Sc2CaO4 (space group #227), oxygen self-interstitial, growth conditions giving the lowest defect formation energy
functional: r²SCAN with HSE06 band edges
remark: further charges may be stable
defect formation energy at the valence band maximum (q = +1): 0.95 eV

Ti3PbO7 (space group #11), titanium self-interstitial, growth conditions giving the lowest defect formation energy
functional: r²SCAN with HSE06 band edges
remark: further charges may be stable
defect formation energy at the valence band maximum (q = +2): -1.27 eV